Simulation summary

GaAlO$_{3}$ (No. 148) (-2.4% biaxial strain parallel to (10$\bar{1}$0)) was studied in PBE, where its strain energy equals 14.17 meV atom⁻¹ and its half-trace of the in-plane stress tensor (compression negative) equals -10.17 GPa.
Within WC, gamma-TiCu (-1% biaxial strain parallel to (100)) (remark: doubtful: it includes the strain energy of another functional's geometry) is found to have a strain energy of 1.338 meV atom⁻¹.
Within PET-OMAD-S (machine-learned potential), ordered Sn$_{0.125}$Si$_{0.375}$Ge$_{0.5}$ (No. 38) (+1.2% biaxial strain parallel to (001)) is found to have a strain energy of 2.021 meV atom⁻¹ and a half-trace of the in-plane stress tensor (compression negative) of 1.171 GPa.
Within PET-OMat-S (machine-learned potential), perovskite barium zirconium sulfide (-4.5% equibiaxial strain in (010), other strain components zero) is found to have a strain energy of 54.52 meV atom⁻¹ and a half-trace of the in-plane stress tensor (compression negative) of -8.297 GPa.
Within GFN1-xTB (tight binding), zincblende gallium nitride (+1.5% uniaxial deformation along [111], cell otherwise fixed) is found to have a strain energy of 1.690 meV atom⁻¹ and a tension-positive uniaxial stress of 2.754 GPa.
ScTaO4 (Cmc21) (+3% biaxial strain in the (001) plane) was studied in PBEsol, where its strain energy equals 20.51 meV atom⁻¹ and its half-trace of the in-plane stress tensor (compression negative) equals 8.992 GPa.
In$_{5}$AlP$_{5}$As (No. 156) (+1.6% uniaxial deformation along [1$\bar{1}$00]) was studied in PET-OMAD-S (machine-learned potential), where its strain energy equals 1.699 meV atom⁻¹ and its tension-positive uniaxial stress equals 1.355 GPa.
Ge$_{3}$As$_{4}$ (No. 220) (+0.8% biaxial strain parallel to (001)) was studied in r²SCAN, where its strain energy equals 0.376 meV atom⁻¹ and its half-trace of the in-plane stress tensor (compression negative) equals 0.371 GPa.
Within rigid-ion Morse (force field), α-lithium aluminate (No. 166) (+1.2% biaxial strain parallel to (0001)) is found to have a strain energy of 3.624 meV atom⁻¹ and a half-trace of the in-plane stress tensor (compression negative) of 5.967 GPa.
Y2SiGeO7 (Cm) (-1% uniaxial strain along [010]) was studied in r²SCAN, where its strain energy equals 0.471 meV atom⁻¹ and its tension-positive uniaxial stress equals -0.948 GPa.
Within GFN1-xTB (tight binding), CaF2-type cobalt disilicide (-3% uniaxial deformation along [110]) is found to have a strain energy of 3.854 meV atom⁻¹ and a tension-positive uniaxial stress of -2.838 GPa.
Within MACE-MPA-0 (machine-learned potential), a two-dimensional structure of ZrSnS$_{4}$ (both in-plane lattice constants changed by -1%) is found to have a strain energy of 2.322 meV atom⁻¹ and an average in-plane stress σ$_{2D}$ (+ tensile, − compressive) of -0.960 N/m.
Within rigid-ion Morse (force field), tetragonal barium titanate (No. 99) (+1.6% uniaxial deformation along [001], cell otherwise fixed) (remark: doubtful) is found to have a strain energy of 2.236 meV atom⁻¹ and a tension-positive uniaxial stress of 3.381 GPa.
Within PBE, MgAg$_{2}$In (No. 225) (-4.5% uniaxial deformation along [111]) (remark: doubtful) is found to have a strain energy of 18.04 meV atom⁻¹.
ordered GaTe$_{0.25}$Se$_{0.75}$ (No. 164) (sheared by +6.75% between the [11$\bar{2}$0] and [0001] axes) was studied in rev-vdW-DF2, where its strain energy equals 2.536 meV atom⁻¹ and its shear stress equals 0.384 GPa.
Within MACE-MPA-0 (machine-learned potential), Ca2Mg2OF6 (Pmmn) (+2% biaxial strain in the (001) plane, other dimensions held) is found to have a strain energy of 5.070 meV atom⁻¹ and a half-trace of the in-plane stress tensor (compression negative) of 2.949 GPa.